First-principles data

Compound, Case, Method, Remark, Shortest bond from adsorbate C to surface Ru [Å], Longest C-C bond length within the adsorbate [Å], Longest C-H bond length within the adsorbate [Å]
CHCHCHC on N/Ru(0001) at an N precoverage of 3.9 atoms/nm², 1.02 nm² of surface per periodic cell, rev-vdW-DF2, "the layer rearranges into a higher form than its reference, and a lower one may exist; the search may have missed a lower arrangement of the layer", 1.97, 1.46, 1.14